Computed values

Calculations on a Zn atom (bonded to 5 O; 3.49 Å from the defect) at an O vacancy (charge 0; the missing O was bonded to 1 In, 2 Ga and 1 Zn; nearest metals In at 1.6 Å, Zn at 2.0 Å, Ga at 2.3 Å, Ga at 2.5 Å and Ga at 2.8 Å) in a-InGaZnO₄ with r²SCAN (remark: not checked against measurements; a learned potential made the glass; with the core hole its sign may differ) yield an initial-state Zn 1s binding-energy shift (relative to its element's mean in the defect-free film) of 0.30 eV and an initial-state Zn 1s binding-energy shift (relative to the same atom without the defect) of 0.41 eV.